{"compound": "Pb(001)/scheelite-structured PbWO₄(001) interface", "method": "r2SCAN+rVV10 with HSE06 band edges", "n-type SBH [eV]": 1.02}
{"compound": "ZrB₂ deposited on diamond(001)", "method": "r2SCAN with HSE06 band edges", "remark": "this method failed its lab check", "n-type SBH [eV]": 4.22, "p-type SBH [eV]": 1.08}
{"compound": "amorphous Hf0.6Nb0.4O2.2 on 4H-SiC", "method": "r2SCAN with hybrid band edges", "remark": "a learned potential made the glass; this method failed a lab check: barrier for electrons", "conduction-band offset ΔEc (insulator minus the semiconductor) [eV]": 0.154}
{"compound": "Ir(111) (Fm3̄m) deposited on Nb₂O₅(100) (C2/c)", "method": "r2SCAN+rVV10 with HSE06 band edges", "remark": "this method failed a lab check: a barrier's change between two metals on one substrate", "n-type SBH [eV]": 0.96, "p-type SBH [eV]": 3.14}
{"compound": "Sn(100)/Ga₂O₃(100) (β-gallia type) interface", "method": "r2SCAN+rVV10 with HSE06 band edges", "n-type SBH [eV]": 0.49}
{"compound": "YSi₂(001) (I4₁/amd) deposited on CaSnO₃(0001) (R3̄)", "method": "r2SCAN+rVV10 with HSE06 band edges", "remark": "this method failed a lab check: a barrier's change between two metals on one substrate", "n-type SBH [eV]": 1.83, "p-type SBH [eV]": 2.97}
{"compound": "Mg₂Y deposited on β-Ga₂O₃(100)", "method": "r2SCAN with HSE06 band edges", "remark": "this method failed its lab check", "n-type SBH [eV]": -0.01, "p-type SBH [eV]": 4.20}
{"compound": "TaN deposited on GaN(101̄0)", "method": "r2SCAN with HSE06 band edges", "remark": "this method failed its lab check", "n-type SBH [eV]": 0.14, "p-type SBH [eV]": 3.01, "measured": "TaN on GaN: Schottky barrier for electrons = 0.7 eV (approximate value)"}
{"compound": "PrPt₂(100) (Fd3̄m) deposited on Sb₂Se₃(100) (Pnma)", "method": "r2SCAN+rVV10 with HSE06 band edges", "remark": "this method failed a lab check: a barrier's change between two metals on one substrate; 4f levels left out", "n-type SBH [eV]": 0.67, "p-type SBH [eV]": 0.67}
{"compound": "ScNi₂Ga deposited on 3C-SiC(110)", "method": "r2SCAN with HSE06 band edges", "remark": "this method failed its lab check", "n-type SBH [eV]": 0.52, "p-type SBH [eV]": 1.70}
{"compound": "amorphous Nb₀.₈Ho₀.₂O₂.₃ deposited on GaN", "method": "r2SCAN with hybrid band edges", "remark": "a learned potential made the glass; this method failed a lab check: barrier for electrons; 4f levels left out", "conduction-band offset ΔEc (insulator minus the semiconductor) [eV]": 1.054}
{"compound": "YPt₃ deposited on β-Ga₂O₃(001)", "method": "r2SCAN with HSE06 band edges", "remark": "this method failed its lab check", "n-type SBH [eV]": 0.08, "p-type SBH [eV]": 4.10}